Computed values

| compound | space group | functional | C33 [GPa] | C44 [GPa] | isotropic Poisson ratio (VRH) | polycrystalline longitudinal elastic wave velocity vl [km/s] | S-wave velocity of the polycrystalline material [km/s] | ΘD (elastic) [K] |
|---|---|---|---|---|---|---|---|---|
| Hf5TaFe4 | P4/mmm | DFT-r2SCAN | 278.2 | 86.68 | 0.273 | 4.707 | 2.631 | 344.6 |